| compound | space group | case | theory | surface formation energy [J m⁻²] |
|---|---|---|---|---|
| SnGeSi2 | Pna21 | (110) surface | r2SCAN | 1.08 |
| BaCaPH | R3m | (10-17) surface | r²SCAN+rVV10 | 0.49 |
| cubic CdZn3Te4 | P-43m, no. 215 | (210)-oriented surface | r2SCAN | 0.39 |
| hexagonal YMnCo4 | P-6m2, no. 187 | (10-11)-oriented surface | r2SCAN | 2.07 |
| tetragonal MgSi5P2 | P-4m2, no. 115 | (113)-oriented surface | r²SCAN+rVV10 | 1.28 |
| orthorhombic Al3SbTe3 | Pmm2, no. 25 | (111)-oriented surface | r²SCAN+rVV10 | 0.53 |
| monoclinic P4O6Se | P21/c, no. 14 | (101)-oriented surface | r²SCAN+rVV10 | 0.17 |
| NaPtRhO4 | Imma | (101) surface | r2SCAN | 1.52 |
| SrCu2Ga8 | I4/mmm | (100) surface | r2SCAN | 0.84 |
| trigonal Ag2MgTe2 | P-3m1, no. 164 | (01-11)-oriented surface | r²SCAN+rVV10 | 0.40 |
| hexagonal KTaS2 | P63/mmc, no. 194 | (11-22)-oriented surface | r2SCAN | 0.56 |
| rhombohedral ZnGaAl2 | R3m, no. 160 | (10-17)-oriented surface | r²SCAN+rVV10 | 0.90 |